Computed values

Compound & Symmetry & Functional & Heat of formation [eV/atom] \\
\hline
SnSHCl & R3m & RPA@r2SCAN & -0.01 \\